DFT results

ZnCd3O4 (P-43m, No. 215) / r2SCAN (remark: doubtful: it includes the strain energy of another functional's geometry) / ΔH_mix relative to ZnO (F-43m) and CdO (F-43m) 13.29 meV atom⁻¹